Calculations on In(Sc) in ScZrS in P4/nmm (substitution level 1/8) with LDA (remark: doubtful: it includes the strain energy of another functional's geometry) yield a substitution energy of 2.4 eV.
Calculations on Re substituting for W in SrWO4 in C2/c (1 in 4) with vdW-DF (remark: doubtful: it includes the strain energy of another functional's geometry) yield a substitution energy of 3.1 eV.
With PET-OMat-S (machine-learned potential), we obtain for Cd(Mg) (next to 6 Mg, 4 Sr and 2 Zn) in SrMg4Zn in Pmma (substitution level 1/16) (remark: doubtful: it relaxed to a cell whose proportions differ from the given one's by over 8%) a substitution energy of -0.3 eV.
Calculations on S(N) in Ga4NP2As in Pm (substitution level 1/4) with r2SCAN yield a substitution energy of -1.1 eV.
With TM, we obtain for Ag(Mg) in MgZrRh in P4/nmm (substitution level 1/18) (remark: doubtful: it includes the strain energy of another functional's geometry) a substitution energy of 0.5 eV.
With r2SCAN, we obtain for Ge(Sb) in ZrSbSe in C2/m (substitution level 1/10) a substitution energy of 0.4 eV.
Calculations on Bi(Nb) in NbPt2 in Immm (substitution level 1/9) with r2SCAN+SOC (remark: doubtful: it includes the strain energy of another functional's geometry) yield a substitution energy of 3.7 eV.
Calculations on Ga(Sn) in Pd2CuSn in P4/mmm (substitution level 1/8) with r2SCAN yield a substitution energy of -0.3 eV.
With r2SCAN+SOC, we obtain for Mo(Zr) (3-fold site) in Zr3GeN2 in P6_3/mmc (substitution level 1/18) (remark: doubtful: it includes the strain energy of another functional's geometry) a substitution energy of 2.1 eV.
With optB86b-vdW, we obtain for Hf substituting for Y in MgYRh in P31m (1 in 9) (remark: doubtful: it includes the strain energy of another functional's geometry) a substitution energy of 0.6 eV.
With PET-OMat-S (machine-learned potential), we obtain for Ga(Pb) (6-fold site) in Pb2STe in Pmc2_1 (substitution level 1/16) a substitution energy of 0.5 eV.
Calculations on Ni(Cr) (site 2 of 3) in Cr5B6 in Cmmm (substitution level 1/20) with PBEsol yield a substitution energy of 0.9 eV.